[LAK on r2SCAN geometries] a-InGaZnO₄ (cooling rate 3 K/ps), O atom (bonded to 1 In, 1 Ga and 1 Zn; to 1 In, 1 Ga and 2 Zn without the defect; 1.95 Å from the defect) at interstitial H (charge +1; as a hydroxyl; nearest metals Ga at 2.4 Å, Zn at 2.5 Å, In at 2.9 Å, Zn at 3.0 Å and Ga at 3.3 Å) (remark: such values missed their lab check; a learned potential made the glass; the sign means little, as η is near 1): ¹⁷O quadrupolar coupling constant C_Q = 2.54 MHz
[HSE06 on r2SCAN geometries] amorphous In-Ga oxide (In:Ga = 1:2), O atom (bonded to 2 In and 1 Ga; to 1 In and 2 Ga without the defect; 3.13 Å from the defect) at an O vacancy (charge +2; the missing O was bonded to 1 In and 2 Ga; nearest metals In at 2.1 Å, Ga at 2.2 Å, Ga at 2.4 Å, Ga at 3.0 Å and Ga at 3.7 Å) (remark: such values missed their lab check; a learned potential made the glass; includes a lasting rearrangement of the glass): ¹⁷O quadrupolar coupling constant C_Q = 2.07 MHz